A surface Al atom (bonded to 6 Ni and 2 Al, and to Cl of the adsorbate; 0.1 Å above the adsorbate-free surface's top heavy atom; one of 4 alike) beside intact adsorbed NbCl5 on pristine NiAl (110) facet (coverage = 1.08/nm2) was studied in r2SCAN+rVV10, where its Al-Ni bond length (min) equals 2.49 Å, its length of the longest aluminum–nickel bond equals 2.64 Å, its lower end of the Al–Al bond-length range equals 2.87 Å, its longest Al–Al bond length equals 2.90 Å and its interatomic distance of the Al-Cl bond (substrate to adsorbate) equals 2.32 Å.